DFT results

* Ti3Fe8Sn [R3m]: r²SCAN N(E_F) 0.54 per eV per atom
* Ti6Nb3Zn [P21/m]: r²SCAN N(E_F) 0.93 per eV per atom
* MgCoRuGe [F-43m, No. 216]: r²SCAN N(E_F) 0.28 per eV per atom
* AgBi3 [Imm2, No. 44]: r2SCAN+rVV10 N(E_F) 0.43 per eV per atom
* YCuZn6 [R-3m, No. 166]: r²SCAN N(E_F) 0.29 per eV per atom
* Y6P2NS3 [C2/m, No. 12]: r²SCAN N(E_F) 0.30 per eV per atom
* ZnAlSb2 [I-42d]: r2SCAN+rVV10 N(E_F) 0.59 per eV per atom
* AgHg2GaSe4 [I-42m, No. 121]: r2SCAN+rVV10 N(E_F) 0.002 per eV per atom